Calculated properties

Within GW (G0W0@PBE), CsI [Fm-3m] (-1.5% biaxial strain in the (001) plane) is found to have a theoretical band gap of 6.0 eV. When CsI (Pm-3m) is measured, the band gap is 6.0 eV (approximate, undoped). Within PBE, Pb$_6$SnTe$_7$ [R$\bar{3}$] is found to have a shear modulus (Hill average) of 25.22 GPa, a Young's modulus (Hill average) of 62.17 GPa, an elastic constant C11 of 70.81 GPa, an elastic constant C12 of 16.74 GPa and an elastic constant C13 of 28.63 GPa. Within PBE, SnGeO$_4$ [Pmn2$_1$] (-1.6% (001) biaxial strain) is found to have a volume of 11 Å³ per atom. An ultrathin sheet of magnesium cadmium chloride (MgCdCl4) (uniaxial strain εyy = -2%, y in-plane and ⊥ shortest lattice vector) was studied in PBEsol, where its ionization potential equals 7.9 eV. Within PBEsol, CuCrSnS$_4$ [Imma] (+1.5% shear, axes [100] and [001]) is found to have a mean distance to the nearest neighbour of 2.330 Å, a shortest distance from Cr to its first shell of neighbours of 2.366 Å and a longest distance from Cr to its first shell of neighbours of 2.411 Å. InAgO [Pma2] (-1.6% uniaxial strain along [010]) was studied in optB88-vdW, where its density of states within about 0.4 eV of the Fermi level equals 0.146 states/eV per atom. Ho$_2$VS$_5$ [Pbam] was studied in PBE, where its volume equals 19 Å³ per atom. Within r²SCAN, CuInMn2O6 [C2/c] is found to have a net magnetic moment of 0.0 μB per atom. La$_5$AlO$_9$ [R3] was studied in PBEsol, where its density equals 6.193 g/cm³, its mean distance to the nearest neighbour equals 2.161 Å, its lattice constant a equals 6.511 Å, its lattice constant c equals 18.96 Å and its mean distance from the Al site to its 4 nearest neighbours equals 1.801 Å. RuSi$_2$ [Fm$\bar{3}$m] was studied in PBE, where its density of states within about 0.2 eV of the Fermi level equals 0.772 states/eV per atom and its mean Fermi velocity equals 5.396 10⁵ m/s. CoP$_4$ [Immm] was studied in LDA, where its density of states within about 0.2 eV of the Fermi level equals 0.460 states/eV per atom. Within PBE, Ru2PtNi [P4mm] (-1.2% biaxial strain in the (001) plane) is found to have a strain normal to the (001) plane of 1.254 %. NbVS4 [P-6m2] was studied in PBE+D3(BJ), where its formation energy equals -1.1 eV per atom. Within PET-OMAD-S (machine-learned potential), TaNbN [Cm] is found to have a lowest optical phonon at the zone centre (negative if imaginary) of 109.2 cm⁻¹. Within PBE, MoRe [Cmm2] (at 9 GPa) is found to have a density of states within about 0.2 eV of the Fermi level of 0.895 states/eV per atom. InAlB$_2$N$_4$ [P3m1] was studied in rev-vdW-DF2, where its volume equals 9 Å³ per atom. KCdSb [P4/nmm] (+3% biaxial strain in the (001) plane, other dimensions held) was studied in PET-OMat-S (machine-learned potential), where its lowest optical phonon at the zone centre (negative if imaginary) equals 44.38 cm⁻¹. PbTiSb2 [R3m] (-3.6% uniaxial strain along [0001], other dimensions held) was studied in vdW-DF-cx, where its theoretical band gap equals 0.0 eV. In$_3$GaSe$_4$ [P3m1] (-2% (0001) biaxial strain) was studied in HSE06@PBE, where its theoretical smallest direct gap equals 1.346 eV. InAl$_3$N$_4$ [Cm] (uniaxial [010] strain of -1.5%) was studied in r²SCAN, where its theoretical smallest direct gap equals 2.697 eV. K$_4$PCl [P$\bar{6}$m2] was studied in PET-MAD-S 1.6 (machine-learned potential), where its shear modulus (Hill average) equals 6.90 GPa, its Young's modulus (Hill average) equals 18.04 GPa, its elastic constant C11 equals 33.34 GPa, its elastic constant C12 equals 25.99 GPa, its elastic constant C13 equals 3.23 GPa and its elastic constant C33 equals 21.68 GPa. Within r²SCAN+rVV10, PtSe$_2$ [P$\bar{3}$m1] (lattice parameters set to PtS$_2$ values) (remark: doubtful: it relaxed to a cell whose proportions differ from the given one's by over 8%) is found to have a density of states within about 0.2 eV of the Fermi level of 0.178 states/eV per atom and a mean Fermi velocity of 4.077 10⁵ m/s. Within PBE, BaNCTeCl [P21/m] (-1.2% biaxial strain in the (100) plane) is found to have a volume of 28 Å³ per atom. Within rigid-ion Morse (force field), Mg$_2$TiGeO$_6$ [R3] (+1.5% (0001) biaxial strain) is found to have an energy relative to the unstrained cell of 6.077 meV/atom and a mean in-plane stress, positive in tension of 6.189 GPa.